At the SevenNet-0 (machine-learned potential) level, GaAlO3 (Imma) shows a volume of 9.4 Å³/atom. According to DFT (PBE), FeCoPdB (I-4) has a volume of 10.8 Å³/atom.